According to HSE06, the Ti_Hf-V_O associate in ferroelectric orthorhombic HfO2 (charge +1, spin 1/2, on the O site with 4 Hf at a mean 2.18 Å, about C1 symmetry, nucleus: O with 1 Ti at 1.91 Å and 2 Hf at 2.12 to 2.13 Å, 1.91 Å from the atom with the most spin) (remark: the electron may be partly the host's own) has a smallest-magnitude principal value of the ¹⁷O hyperfine tensor of 2.89 MHz, a ¹⁷O principal hyperfine coupling constant (middle by magnitude) of 4.72 MHz, a principal component of A(¹⁷O) with the largest absolute value of 5.99 MHz and a core-polarisation term of the isotropic ¹⁷O HFCC of -1.38 MHz.

According to DD-PBE0 on r2SCAN+rVV10 geometries, perovskite CaTiO3:In,F (1 In_Ti + 1 F_O per 8 f.u.) (most stable of the configurations tested, unstressed, P1 space group) (remark: not checked against measurements) has a theoretical band gap of 3.9 eV.

According to r2SCAN, Si3Ge in the P-4m2 structure with 2.08% substitution of Si by O (7.5×10²⁰ cm⁻³) (ordered alloy, periodic neutral dopants, 2Si+2Ge neighbor site, undoped r2SCAN lattice parameters, site sym. mm2, w/o SOC) (remark: not checked against measurements; the conduction band edge is ill-defined) has a change in energy on doping of the lowest level arising from the conduction band edge splitting of -0.079 eV, a spectral weight of the lowest level of the split conduction band edge of 36 %, a doping-induced energy shift of the second level from the bottom of the split CB edge manifold of 0.329 eV and an unfolding weight of the second CBM sublevel in order of increasing energy of 47 %.

At the PBEsol on rescaled r2SCAN geometries level, a freestanding nanowire (growth direction [2-1-10], diameter 0.58 nm) of trigonal Pt2Al3 (P-3m1, trigonal) (longitudinal transport at 300 K, one 7-atom Al4Pt3 unit per period) (remark: not checked against measurements; functionals differ widely on its moments) shows a ballistic conductance at E − EF = -0.2 eV of 3.00 G₀, a ballistic conductance at E − EF = -0.1 eV of 4.14 G₀, a ballistic conductance at E − EF = +0.1 eV of 5.36 G₀ and a ballistic conductance at E − EF = +0.2 eV of 4.12 G₀.

At the LAK on r2SCAN geometries level, an O atom (bonded to 1 In, 1 Ga and 2 Zn; 2.60 Å from the defect) at interstitial H (charge +1; as a hydroxyl; nearest metals Ga at 2.4 Å, Zn at 2.6 Å, Zn at 2.7 Å, In at 2.7 Å and Ga at 3.0 Å) in amorphous In-Ga-Zn oxide (In:Ga:Zn = 2:1:3) (remark: such values missed their lab check; a learned potential made the glass; the sign means little, as η is near 1) shows an electric quadrupole coupling constant C_Q of the O-17 nucleus of -1.71 MHz.

According to optB88-vdW//rev-vdW-DF2, the reaction SiH3CH3* → SiH2CH3* + H* on Si-terminated PtSi(011) (axes b < a < c) precovered with 4.4 PF3 per nm² (cell cross-section 1.58 nm^2) (remark: the same calculation in rev-vdW-DF2 missed its lab check on clean surfaces' barriers; the layer has a lower arrangement that the search missed; counts from the reactant's rearranged layer; the search may have missed a lower arrangement of the layer) has a ΔEa,app (covered − clean), with gas-phase reference states of 0.17 eV.

At the HSE06 level, the N_O-H_i associate in θ-Al2O3 (charge +1, spin 1/2, on the O site with 3 Al at a mean 1.79 Å, about C1 symmetry, nucleus: Al with 5 O at 1.87 to 2.03 Å and 1 N at 1.91 Å, 1.91 Å from the atom with the most spin) (remark: this charge is never the stable one; the isotropic part lacks core polarization) shows a ²⁷Al isotropic hyperfine coupling constant of -28.4 MHz and a b(²⁷Al) = (A∥ − A_iso)/2 of 0.80 MHz.

At the rev-vdW-DF2 level, Al(acac)(CH3)2* dissociating to Al(acac)(CH3)* + CH3* at Cu(111) (acac: acetylacetonate) (remark: this method missed its lab check) shows an energy barrier for the surface reaction from the adsorbed initial state of 0.65 eV and a transition-state energy relative to the gas-phase reactant of -0.07 eV.

At the r2SCAN level, an O atom (bonded to 1 In, 1 Ga and 1 Zn; to 2 In, 1 Ga and 1 Zn without the defect; 3.01 Å from the defect) at an O vacancy (charge +2; the missing O was bonded to 3 In; nearest metals In at 2.5 Å, In at 2.6 Å, In at 3.0 Å, Zn at 3.2 Å and Zn at 3.4 Å) in amorphous In-Ga-Zn oxide (In:Ga:Zn = 3:1:2) (remark: such values missed their lab check; a learned potential made the glass) shows an electric quadrupole coupling constant C_Q of the O-17 nucleus of 4.35 MHz and a ηQ of 0.52.

At the HSE06-D3(BJ)//r2SCAN+rVV10 level, the reaction H(g) + F* → HF(g) (abstraction by a radical) at a surface Si atom on 3C-SiC(001)-2×1, otherwise covered with H (neighbouring Si site occupied by H, cell area 1.52 nm²) (remark: not checked against measurements) shows an energy change on going from the separated reactants to the separated products of 0.30 eV.

At the rev-vdW-DF2//r2SCAN+rVV10 level, the reaction O(surface) + Br2(g) → 2 Br(surface) + 1/2 O2(g) on hexagonal La2O3(0001), originally bare, after O-to-Br substitution of 3.3 O per nm² at 2 Br per replaced O (1.20 nm^2 surface supercell) (remark: not checked against measurements; a rebuilt layer, which a real surface needn't reach) shows a mean ΔE_rxn from zero up to this coverage of -1.20 eV.

At the harmonic transition-state theory on RPBE//rev-vdW-DF2 level, the CH3CH* → CH2CH* + H* step on the (101) face of Al/Cu-terminated θ-CuAl2 shows a decadic logarithm of the forward rate coefficient in s⁻¹ at 200 °C of 1.3, a decadic logarithm of the forward rate coefficient in s⁻¹ at 300 °C of 3.3, a decadic logarithm of the forward rate coefficient in s⁻¹ at 400 °C of 4.7 and a log10 of the reverse rate constant in s⁻¹ at 300 °C, per site at unit coverages of 3.7.

At the PBEsol on rescaled r2SCAN geometries level, the Ru-H pair (Ru on Mo's site and interstitial H) in Mo (Im-3m) (108-site supercell, 1.75 Å apart, sharing 2 host neighbours, H beside 3 Mo) (remark: not checked against measurements) shows an E_bind (> 0 attractive, < 0 repulsive) of 0.126 eV.

At the HSE06 on r2SCAN geometries level, an O atom (bonded to 3 In and 1 Zn; to 3 In without the defect; 3.19 Å from the defect) at an O vacancy (charge +2; the missing O was bonded to 3 In; nearest metals In at 2.3 Å, In at 2.5 Å, In at 2.8 Å, In at 3.0 Å and In at 3.1 Å) in amorphous InGaZnO_x (In/Ga/Zn molar ratio 4/1/1) (remark: such values missed their lab check; a learned potential made the glass) shows an electric quadrupole coupling constant C_Q of the O-17 nucleus of 3.17 MHz.

At the r2SCAN ΔSCF on r2SCAN+rVV10 geometries level, a Ta atom (in C8H24N4Ta; bonded to 4 N, and to F of the surface) of reacted Ta(NMe2)5 (split into C8H24FN4Ta (with F from the slab, with no bond to the surface) and C2H6N (on Si)) on Si(100)-(2×1), with one F on each dimer atom (coverage 0.85 per nm²) (remark: not checked against measurements; other products may be lower; less sure for a transition metal in a compound) shows a Ta 4f7/2 core-level shift vs. Ta bonded to 5 N in gas-phase pentakis(dimethylamido)tantalum of 0.95 eV, an initial-state part of the Ta 4f7/2 shift (relative to Ta bonded to 5 N in gaseous Ta(NMe2)5) of 1.76 eV and a final-state (screening) part of the Ta 4f7/2 shift (relative to Ta bonded to 5 N in gaseous Ta(NMe2)5) of -0.81 eV.

At the r2SCAN ΔSCF level, an O atom (bonded to 3 Hf at 2.02 to 2.22 Å; 2.6 Å from the defect's centre; 3.7 Å into the monoclinic HfO2(010) from the electrode's outer plane) at interstitial O (1.9 Å into the monoclinic HfO2(010) from the electrode's outer plane) in a stack of monoclinic HfO2(010) between Pt(111) electrodes (remark: atoms' shifts narrowly missed their lab check; one small model of the interface; the shift's zero is unsure by a few tenths of an eV) shows an O 1s core-level binding-energy shift ΔEB from the mean peak position 3 to 5.5 Å from the metal in monoclinic HfO2(010) with the defect absent of -0.56 eV.

According to DD-r2SCAN, the B_Ga-V_As associate in GaAs (M_tot = 0 μ_B at q = +3, M_tot = 1 μ_B at q = +2) (remark: one charge is never the lowest (negative U); such values missed their lab check) has a classical (Franck-Condon) emission energy for radiative electron capture at charge +3 of 0.88 eV and a vertical photoionization energy for hole emission from charge state +3 of 0.47 eV.

At the r2SCAN+rVV10 level, the reaction Se-Se + HBr → Se-Br + H-Se of one molecule with one Se-Se bond in amorphous GeSe2 (at one 2.35 Å bond picked as typical, with the attacked Se bonded to 1 Se and 1 Ge, and the leaving Se to 1 Se and 1 Ge at an angle of 91° to the bond, at the transition state) (remark: a learned potential made the glass) shows a partial-Hessian imaginary frequency (remaining host atoms fixed) of 8 1/cm, an interatomic distance between the attacked and leaving selenium atoms of 2.37 Å, an internuclear distance r between the attacked selenium and the bromine of the attacking molecule of 3.86 Å, an internuclear distance r from the transferred H to the Br of the attacking molecule of 4.99 Å and a distance d(Se–H) between the leaving and transferred atoms of 1.49 Å.

At the r2SCAN+rVV10 level, the removal of one surface atom as NO(g) on initially bare cubic TaN(100), after adsorbing 20.8 O per nm² (0.77 nm² cell) (remark: not checked against measurements; a rebuilt layer, which a real surface needn't reach; an upper bound; r2SCAN+rVV10's magnetism here may be an artefact; the slab may be too thin; the starting surface has a lower form) shows a lowest-energy removal cost among the sites examined, any ligands taken off the surface of 8.95 eV.

At the PBEsol ΔSCF on HSE06 geometries level, a Ga atom (bonded to 3 O at 1.80 to 1.94 Å and 1 N at 1.85 Å; bonded to the added N; 0.7 Å into the amorphous InGaZnO4 from the interface) at an O vacancy with 2 N in place of 2 O beside it (charge +2; 0.8 Å into the amorphous InGaZnO4 from the interface) in a stack of a-Al2O3-coated a-InGaZnO4 (remark: atoms' shifts narrowly missed their lab check; one small model of the interface; includes a wider rearrangement of the stack) shows a Ga 2p binding energy shift with respect to the same atom without the defect of 0.67 eV, an initial-state Ga 2p binding energy shift relative to the same atom in the defect-free structure of 0.93 eV and a contribution of final-state screening to the gallium 2p XPS shift compared with the same atom without the defect of -0.26 eV.

According to LDA, P42/nmc tetragonal HfO2:(Y,H), Y on 6.25% of cation sites, H on 3.12% of anion sites (0 GPa, Hf30Y2O62H2 quasirandom supercell, single configuration) (remark: not checked against measurements) has a tr(ε∞)/3 of 5.21.

At the r2SCAN+rVV10 level, a C atom (in C7H18NSi, which has no bond to the surface; bonded to 3 H and Si; C-Si 1.85 Å; one of 2 alike) of reacted trimethyl(pyrrolidino)silane (turned into C7H18NSi (with H from the slab, with no bond to the surface)) on hydroxylated anatase TiO2(001) at a terminal OH coverage of 4.7 nm⁻² (surface coverage 0.78 nm⁻²) (remark: the real surface's full reconstruction is left out; other products may be lower) shows a C-H bond distance of 1.09 Å and a perpendicular height above the outermost heavy atom of the adsorbate-free substrate of 2.8 Å.

At the PBEsol ΔSCF on r2SCAN geometries level, the Si_Hf-V_O associate in tetragonal HfSiO4 (I41/amd, tetragonal) (charge +2, atom: Hf with 7 O at 2.01 to 2.43 Å, 2.2 Å from the defect) (remark: such values missed their lab check, which had only other elements; the frozen core may make Hf's shifts 10 to 20% too large) shows a ΔEB(Hf 4f) relative to the perfect crystal of 0.90 eV.

At the PBEsol on r2SCAN+rVV10 geometries level, perovskite-type SrZrO3 with 2 Na on the Sr sublattice and 1 vacancy on the O sublattice per 8 formula units (most stable configuration found, stress-free, Pm symmetry, pseudocubic setting (a ≤ b ≤ c)) (remark: this method missed its lab check) shows an optical relative permittivity parallel to a of 4.54, an ion-clamped dielectric constant along b of 4.54 and an optical-frequency dielectric constant for E ∥ c of 4.44.